## ZrNiGe2 [P4/nmm, no. 129]
MACE-MPA-0 (machine-learned potential) results
elastic constant C44: 93.00 GPa
Poisson's ratio (Hill average): 0.245
longitudinal speed of sound in a polycrystal: 5.324 km/s
transverse speed of sound in a polycrystal: 3.093 km/s
elastic Debye temperature: 402.3 K

## Ga3Al5As3Sb5 [R3m, no. 160]
r²SCAN results
elastic constant C44: 32.26 GPa
Poisson's ratio (Hill average): 0.251
Vickers hardness (empirical estimate): 5.421 GPa
longitudinal speed of sound in a polycrystal: 4.865 km/s
transverse speed of sound in a polycrystal: 2.805 km/s
elastic Debye temperature: 309.9 K

## Fe2CoPt [I4/mmm]
EAM (force field) results
elastic constant C44: 86.24 GPa
Poisson's ratio (Hill average): 0.387
longitudinal speed of sound in a polycrystal: 4.274 km/s
transverse speed of sound in a polycrystal: 1.835 km/s
elastic Debye temperature: 270.4 K

## VWTa2C4 [R-3m]
MACE-MPA-0 (machine-learned potential) results
elastic constant C44: 204.8 GPa
Poisson's ratio (Hill average): 0.293
longitudinal speed of sound in a polycrystal: 6.678 km/s
transverse speed of sound in a polycrystal: 3.610 km/s
elastic Debye temperature: 548.1 K

## Nb2FeNi9 [P4/mmm]
MACE-MPA-0 (machine-learned potential) results
elastic constant C44: 105.9 GPa
Poisson's ratio (Hill average): 0.316
longitudinal speed of sound in a polycrystal: 6.070 km/s
transverse speed of sound in a polycrystal: 3.152 km/s
elastic Debye temperature: 456.9 K

## Hf2Mn3Ru [R-3m, no. 166]
PET-OMat-S (machine-learned potential) results
elastic constant C44: 52.43 GPa
Poisson's ratio (Hill average): 0.376
longitudinal speed of sound in a polycrystal: 4.274 km/s
transverse speed of sound in a polycrystal: 1.905 km/s
elastic Debye temperature: 260.3 K

## MgGa2Se4 [P-42m]
PET-OMat-S (machine-learned potential) results
elastic constant C44: 22.52 GPa
Poisson's ratio (Hill average): 0.272
longitudinal speed of sound in a polycrystal: 3.866 km/s
transverse speed of sound in a polycrystal: 2.163 km/s
elastic Debye temperature: 241.4 K

## MgGeS2 [P4/mmm, no. 123]
PET-MAD-S 1.6 (machine-learned potential) results
elastic constant C44: 36.25 GPa
Poisson's ratio (Hill average): 0.234
longitudinal speed of sound in a polycrystal: 6.068 km/s
transverse speed of sound in a polycrystal: 3.574 km/s
elastic Debye temperature: 441.9 K

## TaIr2Al5 [I4/mmm, no. 139]
PET-OMat-S (machine-learned potential) results
elastic constant C44: 91.85 GPa
Poisson's ratio (Hill average): 0.268
longitudinal speed of sound in a polycrystal: 5.292 km/s
transverse speed of sound in a polycrystal: 2.980 km/s
elastic Debye temperature: 399.1 K

## MnFe4Pd4Ni [P4mm, no. 99]
PET-OMat-S (machine-learned potential) results
elastic constant C44: 95.91 GPa
Poisson's ratio (Hill average): 0.287
longitudinal speed of sound in a polycrystal: 5.063 km/s
transverse speed of sound in a polycrystal: 2.765 km/s
elastic Debye temperature: 385.7 K

## YPd2Al3 [P6/mmm, no. 191]
PET-OMat-S (machine-learned potential) results
elastic constant C44: 61.10 GPa
Poisson's ratio (Hill average): 0.278
longitudinal speed of sound in a polycrystal: 5.653 km/s
transverse speed of sound in a polycrystal: 3.133 km/s
elastic Debye temperature: 398.5 K

## TaNbInSi [P-3m1, no. 164]
MACE-MPA-0 (machine-learned potential) results
elastic constant C44: 92.88 GPa
Poisson's ratio (Hill average): 0.341
longitudinal speed of sound in a polycrystal: 4.479 km/s
transverse speed of sound in a polycrystal: 2.200 km/s
elastic Debye temperature: 275.1 K

## calcium thioaluminate (CaAl2S4) [I4/m, no. 87]
PET-MAD-S 1.6 (machine-learned potential) results
elastic constant C44: 16.12 GPa
Poisson's ratio (Hill average): 0.210
longitudinal speed of sound in a polycrystal: 4.974 km/s
transverse speed of sound in a polycrystal: 3.013 km/s
elastic Debye temperature: 345.1 K

## In2Al4As3P3 [P3m1]
PET-OMAD-S+D3(BJ) (machine-learned potential) results
elastic constant C44: 28.00 GPa
Poisson's ratio (Hill average): 0.306
Vickers hardness (empirical estimate): 4.960 GPa
longitudinal speed of sound in a polycrystal: 5.409 km/s
transverse speed of sound in a polycrystal: 2.862 km/s
elastic Debye temperature: 336.8 K

## ZrTaCoSi2 [I-4m2, no. 119]
SevenNet-l3i5 (machine-learned potential) results
elastic constant C44: 51.53 GPa
Poisson's ratio (Hill average): 0.375
longitudinal speed of sound in a polycrystal: 5.230 km/s
transverse speed of sound in a polycrystal: 2.342 km/s
elastic Debye temperature: 312.8 K

## Ti3ZrIn2C2 [P-3m1]
PET-OMAD-S (machine-learned potential) results
elastic constant C44: 76.66 GPa
Poisson's ratio (Hill average): 0.222
longitudinal speed of sound in a polycrystal: 5.952 km/s
transverse speed of sound in a polycrystal: 3.558 km/s
elastic Debye temperature: 470.7 K

## RbTlHg2Sb2 [P-3m1], on the lattice of CsTlHg2Sb2
vdW-DF2 results
elastic constant C44: 6.41 GPa
Poisson's ratio (Hill average): 0.275
longitudinal speed of sound in a polycrystal: 2.044 km/s
transverse speed of sound in a polycrystal: 1.138 km/s
elastic Debye temperature: 108.9 K

## Lu2NbVO8 [I-4m2]
MACE-MPA-0 (machine-learned potential) results
elastic constant C44: 21.65 GPa
Poisson's ratio (Hill average): 0.374
longitudinal speed of sound in a polycrystal: 5.631 km/s
transverse speed of sound in a polycrystal: 2.522 km/s
elastic Debye temperature: 353.4 K

## SrPd2ZnAl [I-4m2, no. 119]
PET-OMat-S (machine-learned potential) results
elastic constant C44: 26.33 GPa
Poisson's ratio (Hill average): 0.381
longitudinal speed of sound in a polycrystal: 3.804 km/s
transverse speed of sound in a polycrystal: 1.668 km/s
elastic Debye temperature: 204.9 K

## Lu2CS [R-3m, no. 166]
PET-MAD-S 1.6 (machine-learned potential) results
elastic constant C44: 101.3 GPa
Poisson's ratio (Hill average): 0.174
longitudinal speed of sound in a polycrystal: 5.032 km/s
transverse speed of sound in a polycrystal: 3.161 km/s
elastic Debye temperature: 401.3 K

## Ag5NiSn2 [R3m]
PET-OMat-S (machine-learned potential) results
elastic constant C44: 8.79 GPa
Poisson's ratio (Hill average): 0.440
longitudinal speed of sound in a polycrystal: 3.155 km/s
transverse speed of sound in a polycrystal: 1.037 km/s
elastic Debye temperature: 133.2 K

## C15 HfFe2 [Fd-3m]
HSE results
elastic constant C44: 99.32 GPa
largest spin moment on one atom: 2.890 μB
Poisson's ratio (Hill average): 0.232
longitudinal speed of sound in a polycrystal: 5.063 km/s
transverse speed of sound in a polycrystal: 2.991 km/s
elastic Debye temperature: 398.0 K

## YMnTiSn2 [I-4m2, no. 119]
MACE-MPA-0 (machine-learned potential) results
elastic constant C44: 33.39 GPa
Poisson's ratio (Hill average): 0.326

## Zr2AuNiCu2In2 [P-4m2, no. 115]
SevenNet-l3i5 (machine-learned potential) results
elastic constant C44: 37.28 GPa
Poisson's ratio (Hill average): 0.391
longitudinal speed of sound in a polycrystal: 3.899 km/s
transverse speed of sound in a polycrystal: 1.647 km/s
elastic Debye temperature: 214.5 K

## Hf2C [P-3m1, no. 164], with the lattice vectors of Ta2C
PET-MAD-S 1.6 (machine-learned potential) results
elastic constant C44: 45.41 GPa
Poisson's ratio (Hill average): 0.322
longitudinal speed of sound in a polycrystal: 4.782 km/s
transverse speed of sound in a polycrystal: 2.451 km/s
elastic Debye temperature: 340.6 K

## Lu4AuCu2Ga [R-3m]
MACE-MPA-0 (machine-learned potential) results
elastic constant C44: 41.74 GPa
Poisson's ratio (Hill average): 0.269
longitudinal speed of sound in a polycrystal: 3.530 km/s
transverse speed of sound in a polycrystal: 1.983 km/s
elastic Debye temperature: 239.0 K

## Y3FeGa5 [P-62m, no. 189]
GGA-PBEsol results
elastic constant C44: 81.37 GPa
Poisson's ratio (Hill average): 0.239
longitudinal speed of sound in a polycrystal: 4.931 km/s
transverse speed of sound in a polycrystal: 2.886 km/s
elastic Debye temperature: 358.6 K

## BaHgAsF [P4/nmm, no. 129]
PET-MAD-S 1.6 (machine-learned potential) results
elastic constant C44: 19.49 GPa
Poisson's ratio (Hill average): 0.300
longitudinal speed of sound in a polycrystal: 2.998 km/s
transverse speed of sound in a polycrystal: 1.602 km/s
elastic Debye temperature: 185.7 K

## TiPdNiGa [F-43m, no. 216]
vdW-DF3-opt1 results
elastic constant C44: 67.01 GPa
Poisson's ratio (Hill average): 0.428

## K2MgCl2Br2 [I4/mmm, no. 139]
PET-OMat-S (machine-learned potential) results
elastic constant C44: 6.14 GPa
Poisson's ratio (Hill average): 0.291
longitudinal speed of sound in a polycrystal: 3.520 km/s
transverse speed of sound in a polycrystal: 1.912 km/s
elastic Debye temperature: 204.1 K

## In2ScPd3 [P4/mmm, no. 123]
PET-OMat-S (machine-learned potential) results
elastic constant C44: 42.52 GPa
Poisson's ratio (Hill average): 0.370
longitudinal speed of sound in a polycrystal: 3.982 km/s
transverse speed of sound in a polycrystal: 1.811 km/s
elastic Debye temperature: 231.3 K

## Cr3GaC2 [P63/mmc]
PET-OMat-S (machine-learned potential) results
elastic constant C44: 131.0 GPa
Poisson's ratio (Hill average): 0.235
longitudinal speed of sound in a polycrystal: 7.075 km/s
transverse speed of sound in a polycrystal: 4.165 km/s
elastic Debye temperature: 630.6 K